First-principles data

Compound	Symmetry	System	Theory	Remark	Result
Ni2Cu	P-3m1	+0.75% biaxial strain in the (0001) plane	PBEsol	-	orbital magnetic moment μL of the most magnetic species 0.039 Bohr magnetons; energy relative to the unstrained structure 1.580 meV/atom; average in-plane stress (σxx + σyy)/2 (tensile > 0) 3.045 GPa
Ir4HgGa3	P4/mmm, tetragonal	-	MACE-MPA-0 (machine-learned potential)	-	average volume per atom 15 Å³ per atom
Pb5SnSe6	P-3m1, trigonal	under biaxial strain of +2% in the (11-20) plane	HSE06	-	theoretical smallest valence-to-conduction band gap at the same k-point 0.627 eV; energy relative to the unstrained structure 6.657 meV/atom; average in-plane stress (σxx + σyy)/2 (tensile > 0) 1.815 GPa
TaCoNiTi	F-43m	-	PET-OMat-S (machine-learned potential)	-	average volume per atom 14 Å³ per atom
InAlB2N4	I-42m, tetragonal	-	PBEsol	doubtful	hole effective mass (harmonic mean over directions) 0.604 m_e
Al2NP	R3m, rhombohedral	under biaxial strain of -0.8% in the (10-10) plane	LDA	-	theoretical energy gap 0.0 eV
Sr4CuAg3Zn2	Cm, monoclinic	+2% biaxial strain parallel to (001), zero out-of-plane strain	SG4	-	D(E) averaged from about 0.2 eV below to about 0.2 eV above EF 0.521 states/eV per atom
Sr3Ga3Ge2TaO14	P321, trigonal	-	r2SCAN+D3(BJ)	-	average volume per atom 13 Å³ per atom
zinc blende magnesium selenide	-	-	PBEsol	-	average volume per atom 26 Å³ per atom
CuAs2O6	P-1, triclinic	under uniaxial strain of -1.6% in the [010] direction	vdW-DF	-	magnetic moment per atom 0.1 μ_B/atom
MoCoSi	F-43m, cubic	-	SevenNet-l3i5 (machine-learned potential)	without LO-TO splitting	highest phonon wavenumber at q = 0 (without LO–TO splitting) 376 cm-1
PbGe3O8	C2/m	+1.6% uniaxial strain along [010], other dimensions held	r²SCAN	-	hole effective mass (harmonic mean over directions) 1.461 m_e; energy relative to the unstrained structure 3.505 meV/atom; longitudinal stress in uniaxial tension (+) or compression (−) 7.194 GPa